With HSE06, we obtain for a •N≡Si2Ga dangling bond with an added F, near the interface of Si₃N₄ on polar-face GaN (amorphous Si₃N₄ on GaN(0001) (Ga face), interface no. 1, 1.3 Å from the interface into the Si₃N₄) (remark: one site in one model; the site was built around H, so may be tight; a lower structure may be missing; the passivant also bonds to other atoms; not checked against measurements) an energy gained by binding F, relative to interstitial F 4.7 Å into a-Si₃N₄, for E_F at the GaN valence-band edge of -0.36 eV.